Calculated properties

At the HSE06 hybrid DFT level, Ca2Cu2In (Immm, No. 71) (at the lattice parameters of Ba2Cu2In) shows a DOS within ~0.2 eV of E_F of 0.362 states/eV per atom.

At the WC level, ordered NbW0.5Mo0.5 (P4mm, No. 99) shows a DOS within ~0.2 eV of E_F of 0.600 states/eV per atom and a mean carrier speed at the Fermi energy of 7.280 10⁵ m/s.

According to HSE06 hybrid DFT, Na2SnSTe2 (P3m1, No. 156) (at the lattice parameters of Ag2SnSTe2) has a DOS within ~0.2 eV of E_F of 0.456 states/eV per atom.

According to HSE06 hybrid DFT, NbTaRuC (P-6m2, No. 187) has a DOS within ~0.2 eV of E_F of 0.488 states/eV per atom.

According to vdW-DF3-opt1, BaWF6 (Fm-3m, No. 225) (remark: doubtful: the average over energy may be far from the value at the Fermi level itself, and can even change the other way) has a DOS within ~0.2 eV of E_F of 1.934 states/eV per atom.

According to GGA-PBEsol, MgZn4 (I4/m) (on the lattice of MgAl4) has a DOS within ~0.2 eV of E_F of 0.363 states/eV per atom, a Drude plasma energy ħω_p averaged over directions of 9.590 eV, a Drude plasma frequency for light polarized in the basal plane of 9.627 eV, a Drude plasma energy ħω_p along the c axis of 9.514 eV, an orientation-averaged ρλ product of 7.215 10⁻¹⁶ Ω m² and a ρλ perpendicular to the c-axis of 7.142 10⁻¹⁶ Ω m².

At the TPSS level, ZrTiGe (I4/mmm, No. 139) shows a DOS within ~0.2 eV of E_F of 0.925 states/eV per atom and a structural energy difference relative to the P-62m form of 22.96 meV per atom.

At the GGA-PBEsol level, RuCu3 (Pmmm, No. 47) (at the lattice parameters of RuIr3) shows a DOS within ~0.2 eV of E_F of 0.991 states/eV per atom, a mean carrier speed at the Fermi energy of 3.003 10⁵ m/s, a Drude plasma energy ħω_p averaged over directions of 4.850 eV and an orientation-averaged ρλ product of 8.633 10⁻¹⁶ Ω m².